DFT results

formula & system & theory & remark & transition-state energy relative to that on the clean surface, both referenced to the gas phase [eV] \\
\hline
reaction Ru(C6H6)(chd)* → Ru(C6H6)* + chd* on Ru(0001) precovered with 7.5 O per nm² & 1.59 nm² cell, chd: 1,3-cyclohexadiene & r2SCAN+rVV10//rev-vdW-DF2 & the same calculation in rev-vdW-DF2 missed its lab check on clean surfaces' barriers; the clean surface's value is doubtful; it binds differently on the clean surface & 2.51 \\
BH$_3$* → BH$_2$* + H* on Mo(110) precovered with 10.7 F/nm² & in-plane cell area 1.12 nm² & rev-vdW-DF2 & this method missed its lab check on clean surfaces' barriers; the layer has a lower arrangement that the search missed; the layer rearranges into a higher form than its reference, and a lower one may exist & 0.19 \\
hydrogen-assisted abstraction Rh(CH$_2$CHCH$_2$)$_3$* + H* → Rh(CH$_2$CHCH$_2$)$_2$* + CH$_3$CHCH$_2$* on Rh(111) precovered with 5.1 H per nm² & in-plane cell area 1.57 nm² & r2SCAN+rVV10//rev-vdW-DF2 & the same calculation in rev-vdW-DF2 missed its lab check on clean surfaces' barriers; a lower path, on which other bonds change too, may exist; only an estimate, as no saddle converged; the slab's lower magnetic state isn't used; the clean surface's cell may differ in width; the clean surface's value is doubtful & 0.03 \\